{"formula": "ZnCd3S2Se2", "sg": "R3m", "xc": "PET-MAD-S 1.6 (machine-learned potential)", "energy of formation [eV per atom]": -0.67}
{"formula": "In4P2BiSb", "sg": "P-4m2", "xc": "PET-OMAD-S (machine-learned potential)", "energy of formation [eV per atom]": -0.05}
{"formula": "MgTiPdIn", "sg": "F-43m", "xc": "DFT-HSE06", "energy of formation [eV per atom]": -0.39}
{"formula": "Na2AlGaTe4", "sg": "I-42m", "xc": "vdW-DF-C09", "energy of formation [eV per atom]": -0.67}
{"formula": "Ir2ZnGa", "sg": "P4/mmm", "xc": "DFT-PBEsol", "energy of formation [eV per atom]": -0.33}
{"formula": "RuPd3Al4", "sg": "Im-3m", "xc": "DFT-r2SCAN", "energy of formation [eV per atom]": -0.89}
{"formula": "Zn3TeN4", "sg": "I-42m", "xc": "PET-OMat-S (machine-learned potential)", "energy of formation [eV per atom]": 0.20}
{"formula": "CdSnPAs", "sg": "I212121", "xc": "PET-OMAD-S (machine-learned potential)", "energy of formation [eV per atom]": -0.08}
{"formula": "Cd4S3Se", "sg": "Cm", "xc": "DFT (LDA)", "remark": "doubtful: it includes the strain energy of another functional's geometry", "energy of formation [eV per atom]": -0.62}
{"formula": "Ba4MgSe5", "sg": "R-3m", "xc": "optB86b-vdW", "remark": "doubtful: it includes the strain energy of another functional's geometry", "energy of formation [eV per atom]": -1.92}
{"formula": "Be3CdZn2Se6", "sg": "P3m1", "xc": "PET-OMat-S (machine-learned potential)", "energy of formation [eV per atom]": -0.66}
{"formula": "Ti2TaNbN4", "sg": "I4/mmm", "xc": "DFT (LDA)", "remark": "doubtful: it includes the strain energy of another functional's geometry", "energy of formation [eV per atom]": -1.79}
{"formula": "LaPtGa3", "sg": "I4mm", "xc": "DFT-HSE06", "energy of formation [eV per atom]": -0.96}
{"formula": "SnAg4In3", "sg": "P-6m2", "xc": "MS-B86bl", "remark": "doubtful: it includes the strain energy of another functional's geometry", "energy of formation [eV per atom]": 0.05}
{"formula": "Rb2Li2SeTe", "sg": "P4mm", "xc": "DFT-r2SCAN", "energy of formation [eV per atom]": -1.32}
{"formula": "Ba2ScRuO6", "sg": "Fm-3m", "xc": "WC", "remark": "not the ground state; doubtful: it includes the strain energy of another functional's geometry", "energy of formation [eV per atom]": -2.80}
{"formula": "Y2CdCu", "sg": "P4/mmm", "xc": "PET-MAD-S 1.6 (machine-learned potential)", "energy of formation [eV per atom]": -0.27}
{"formula": "LiTlGeF6", "sg": "P312", "xc": "DFT-r2SCAN", "energy of formation [eV per atom]": -2.70}
{"formula": "Ti2SnAsTe2", "sg": "P-4m2", "xc": "SCAN+rVV10", "energy of formation [eV per atom]": -0.56}
{"formula": "stannite-type copper zinc silicon sulfide", "xc": "DFT (LDA)", "remark": "doubtful: it includes the strain energy of another functional's geometry", "energy of formation [eV per atom]": -0.66}
{"formula": "FeCoSnSi3", "sg": "C2", "xc": "DFT-PBEsol", "energy of formation [eV per atom]": -0.22}
{"formula": "Ag3Sc2Au2Zn", "sg": "P-4m2", "xc": "BLYP", "remark": "doubtful: it includes the strain energy of another functional's geometry", "energy of formation [eV per atom]": -0.38}
{"formula": "BiSbSTe2", "sg": "C2/m", "xc": "r²SCAN+D3(BJ)", "energy of formation [eV per atom]": -0.24}
{"formula": "Li2YBiTe4", "sg": "P2/m", "xc": "PET-OMAD-S (machine-learned potential)", "energy of formation [eV per atom]": -0.91}
{"formula": "Ca2CuNiGe2", "sg": "P-4m2", "xc": "DFT-PBEsol", "energy of formation [eV per atom]": -0.52}
{"formula": "Sr2CdPbTe4", "sg": "P2/m", "xc": "DFT (LDA)", "remark": "doubtful: it includes the strain energy of another functional's geometry", "energy of formation [eV per atom]": -0.94}
{"formula": "Ru3Ni", "sg": "P-6m2", "xc": "TM", "remark": "doubtful: it includes the strain energy of another functional's geometry", "energy of formation [eV per atom]": 0.08}
{"formula": "Na4Be4AsP3", "sg": "I4mm", "xc": "r²SCAN+D3(BJ)-ATM", "energy of formation [eV per atom]": -0.56}
{"formula": "CdCN2", "sg": "R-3m", "xc": "DFT-PBEsol", "energy of formation [eV per atom]": 1.75}
{"formula": "HfPtPd2", "sg": "I4/mmm", "xc": "DFT-PBEsol", "energy of formation [eV per atom]": -0.89}
{"formula": "Rb2GeSeTe", "sg": "P21/m", "xc": "LAK", "remark": "doubtful: it includes the strain energy of another functional's geometry", "energy of formation [eV per atom]": -0.84}
{"formula": "Y2Mn2IrRuGe4", "sg": "C222", "xc": "r²SCAN+rVV10", "remark": "doubtful: it includes the strain energy of another functional's geometry", "energy of formation [eV per atom]": -0.74}